formula, theory, Hf-I distance (reacting bond in the first reactant) [Å], Hf-I Mayer bond order (reacting bond in the first reactant), Hirshfeld charge on the Hf in the first reactant [e], H-S distance (reacting bond in the second reactant) [Å], H-S Mayer bond order (reacting bond in the second reactant)
protolytic elimination of HI from HfI4 + CH3SH to form Hf(CH3S)I3 in the gas phase, ωB97X-D3(BJ), 2.64, 1.26, 0.39, 1.34, 0.98